According to r²SCAN, the SnBa2S3F2(111) surface in #62 (terminated by 2 S over half a layer of Sn, half a layer of S and Sn) has an energy of occupied surface states above the valence band maximum of 0.84 eV, an unoccupied surface-state position below the conduction band edge of 0.37 eV and a mean of the two principal surface stresses (tension positive) of 0.4 N/m.

According to r²SCAN, the (110) surface of Ba2SmNbO6 in Fm-3m (ending in 2 O over Ba2SmNbO2) (remark: 4f levels left out) has an energy of occupied surface states above the valence band maximum of 0.53 eV, an unoccupied surface-state position below the conduction band edge of 0.14 eV and a mean of the two principal surface stresses (tension positive) of 0.2 N/m.

According to r²SCAN, the ZnMg2SeS2(010) surface in #36 (terminated by ZnMg2SeS2 over ZnMg2SeS2) has an energy of occupied surface states above the valence band maximum of 0.19 eV and a mean of the two principal surface stresses (tension positive) of 0.0 N/m.

According to r²SCAN, the (100) surface of Sr2MgWO6 in I4/m (ending in O over O) has an energy of occupied surface states above the valence band maximum of 0.52 eV and a mean of the two principal surface stresses (tension positive) of 0.3 N/m.

At the r2SCAN+U level, the (110) surface of GaCrTeO6 in P42nm (ending in 3 O over Ga2Cr2Te2O6) shows an energy of occupied surface states above the valence band maximum of 0.20 eV, an unoccupied surface-state position below the conduction band edge of 1.24 eV and a mean of the two principal surface stresses (tension positive) of 0.8 N/m.

At the r²SCAN level, the MgCa2BaSi2O8(01-11) surface in #147 (terminated by half a layer of BaCa2 over O) shows an energy of occupied surface states above the valence band maximum of 0.25 eV and a mean of the two principal surface stresses (tension positive) of 0.5 N/m.

According to r²SCAN, the Ta2Ba2O7(010) surface in #63 (terminated by 2 O over Ba) has an energy of occupied surface states above the valence band maximum of 0.16 eV and a mean of the two principal surface stresses (tension positive) of 0.8 N/m.

According to r2SCAN+rVV10, the TmCsSiS4(010) surface in #19 (terminated by half a layer of S over S) (remark: 4f levels left out) has an energy of occupied surface states above the valence band maximum of 0.56 eV and a mean of the two principal surface stresses (tension positive) of 0.0 N/m.

According to r²SCAN, the orthorhombic perovskite NbKO3(010) surface (terminated by half a layer of O over KNbO) has an energy of occupied surface states above the valence band maximum of 0.20 eV and a mean of the two principal surface stresses (tension positive) of -0.3 N/m.

At the r²SCAN level, the NbY3O7(-112) surface in #2 (terminated by O over O and O) shows an energy of occupied surface states above the valence band maximum of 0.27 eV and a mean of the two principal surface stresses (tension positive) of 3.0 N/m.

According to r2SCAN+rVV10, the BiZnSr2N(001) surface in #11 (terminated by Sr over Bi) has an energy of occupied surface states above the valence band maximum of 0.15 eV and a mean of the two principal surface stresses (tension positive) of 0.4 N/m.

At the r²SCAN level, the SrO2(10-1) surface in #15 (terminated by O over Sr) shows an energy of occupied surface states above the valence band maximum of 0.14 eV and a mean of the two principal surface stresses (tension positive) of 1.2 N/m.

According to r²SCAN, the Hf3Gd4O12(1-20) surface in #2 (terminated by O over O, O and O) has an energy of occupied surface states above the valence band maximum of 0.35 eV, an unoccupied surface-state position below the conduction band edge of 0.41 eV and a mean of the two principal surface stresses (tension positive) of 2.7 N/m.

At the r2SCAN+rVV10 level, the CsCl-type CsI(100) surface in #221 (terminated by half a layer of I over Cs) shows an energy of occupied surface states above the valence band maximum of 0.49 eV, an unoccupied surface-state position below the conduction band edge of 0.13 eV and a mean of the two principal surface stresses (tension positive) of -0.1 N/m.

At the r2SCAN+rVV10 level, the C5H4N2O5Pb(011) surface in #14 (terminated by HO over CN (out of C2H5ON2), CH5ON (out of C2H5ON2) and C) shows an energy of occupied surface states above the valence band maximum of 0.42 eV and a mean of the two principal surface stresses (tension positive) of 0.3 N/m.

According to r²SCAN, the (010) surface of Ba4Sn3O10 in Cmce (ending in O over Ba and Sn) has an energy of occupied surface states above the valence band maximum of 0.13 eV and a mean of the two principal surface stresses (tension positive) of 0.7 N/m.

At the r2SCAN+rVV10 level, the C12H8MnN4S2(001) surface in #15 (terminated by S over C and H) shows an energy of occupied surface states above the valence band maximum of 0.20 eV and a mean of the two principal surface stresses (tension positive) of 0.0 N/m.

At the r2SCAN+U level, the IrMnSrO6(0001) surface in #149 (terminated by half a layer of Sr over 3 O) shows an energy of occupied surface states above the valence band maximum of 0.14 eV and a mean of the two principal surface stresses (tension positive) of -0.9 N/m.

At the r²SCAN level, the (001) surface of CuAu-ordered GaAlN2 in P-4m2 (ending in half a plane of Ga over N) shows an energy of occupied surface states above the valence band maximum of 0.39 eV, an unoccupied surface-state position below the conduction band edge of 1.27 eV and a mean of the two principal surface stresses (tension positive) of -1.9 N/m.

According to r²SCAN, the TlNaK2F6(100) surface in #225 (terminated by half a layer of K2F2 over NaTlF4) has an energy of occupied surface states above the valence band maximum of 0.12 eV and a mean of the two principal surface stresses (tension positive) of 0.0 N/m.

At the r²SCAN level, the (110) surface of MgAl4O7 in C2/c (ending in O over Al) shows an energy of occupied surface states above the valence band maximum of 0.80 eV, an unoccupied surface-state position below the conduction band edge of 0.81 eV and a mean of the two principal surface stresses (tension positive) of -0.2 N/m.

According to r2SCAN+U, the BaNiS2O8(100) surface in #12 (terminated by O over O and S) has an energy of occupied surface states above the valence band maximum of 0.30 eV, an unoccupied surface-state position below the conduction band edge of 0.65 eV and a mean of the two principal surface stresses (tension positive) of 0.8 N/m.

According to r2SCAN+rVV10, the CaRbBr3(001) surface in #62 (terminated by 2 Br over Br) has an energy of occupied surface states above the valence band maximum of 0.37 eV and a mean of the two principal surface stresses (tension positive) of 0.1 N/m.

According to r²SCAN, the Cu2Ba3O5(114) surface in #71 (terminated by Cu over BaO) has an energy of occupied surface states above the valence band maximum of 0.20 eV, an unoccupied surface-state position below the conduction band edge of 0.23 eV and a mean of the two principal surface stresses (tension positive) of -0.1 N/m.